Calculated properties

Crystal & Symmetry & Case & Method & Remark & Result \\
\hline
LaRuSi & P4/nmm, no. 129 & biaxial ε_∥ = -3%, (001) plane & GGA-PBEsol & - & lattice strain perpendicular to the (001) planes 2.904 % \\
ReVS₄ & P6̄m2, no. 187 & - & DFT-LDA & doubtful: it includes the strain energy of another functional's geometry & E_form -0.80 eV/atom \\